Computed values

Task: estimate the LAK result for B8AsP3Sb4 [No. 5].
Answer: harmonic mean of the directional hole effective masses 0.319 m0

Task: estimate the HSE result for Na2TiN2 [P-3m1] (on the lattice of Cu2TiN2).
Answer: computed electronic band gap 0.62 eV

Q: What does GGA-PBEsol give for Fe3Au2 [No. 123]?
A: The density is 13.54 g/cm^3, the average nearest-neighbour interatomic distance is 2.633 Å, the a-axis lattice constant is 2.762 Å, the c-axis length is 18.05 Å and the mean bond length between the Au site and its 12 nearest neighbours is 2.736 Å.

Task: estimate the GGA-PBEsol result for BeHg3S4 [P-43m] (+2.4% biaxial strain in the (001) plane).
Answer: harmonic mean of the directional hole effective masses 0.881 m0, ΔE vs. the undeformed cell 4.641 meV atom⁻¹ and direction-averaged in-plane stress σip (positive for tension) 1.450 GPa

Q: What does PET-OMAD-S (machine-learned potential) give for Hf3NiP [No. 63]?
A: The compression modulus is 137 GPa.

Q: What does GGA-PBEsol give for MgBi2O4 [No. 12] (at 4.5 GPa)?
A: The V/N is 13.3 Å3/atom.

Task: estimate the PBEsol+DMFT result for NbW6Al [P4/mmm] (+0.8% biaxial strain in the (001) plane).
Answer: largest local d moment surviving at long times in the paramagnet 0.057 μ_B, largest equal-time local magnetic moment of any d shell 1.692 μ_B and quasiparticle mass enhancement factor m*/mb 1.008

Task: estimate the r²SCAN result for ordered Sn0.5Si0.5Sb0.25P0.25As0.5 [No. 5].
Answer: density 4.932 g/cm^3, average nearest-neighbour interatomic distance 2.434 Å, a-axis lattice constant 10.49 Å, cell length b 6.768 Å, c-axis length 6.995 Å and ∠(a, c) of the conventional cell 126.1 degrees